- GaSe, sheet: r2SCAN+D3(BJ) me* 0.17 m₀
- SrNb2O6 (space group P4/mmm): PBE (remark: doubtful) me* 0.41 m₀
- YScSi2O7 (space group C2), +2.4% (001) biaxial strain: r2SCAN+D3(BJ)-ATM me* 2.08 m₀
- CdI2-type SnSe2, under +5.4% shear between [1-100] and [0001]: rev-vdW-DF2 (remark: doubtful: the gap is so narrow that the bands may be inverted) me* 0.26 m₀ [experiment: SnSe2 (P-3m1): electron mass = 0.4 m_e (single crystal, effective mass, n-type, uncertainty 0.2)]
- beta-Sn3N4 (space group P63/m): GLLB-SC me* 0.13 m₀
- AlB2N3 (space group R32), under 0.5 GPa pressure: r2SCAN+rVV10 me* 0.66 m₀
- m-HfO2: PBE me* 1.48 m₀
- TiSi4C5 (space group R3m), +2% equibiaxial strain in (0001), other strain components zero: PBE me* 0.85 m₀
- Ca5As3H (space group P63/mcm), +1% (0001) biaxial strain: PBEsol me* 0.92 m₀
- Li4SrN2 (space group I41/amd): PBEsol me* 0.27 m₀
- CdHgZnTe3 (space group Imm2), +3% biaxial strain in the (001) plane, other dimensions held: r2SCAN me* 0.04 m₀
- defect chalcopyrite HgGa2S4: PBEsol me* 0.18 m₀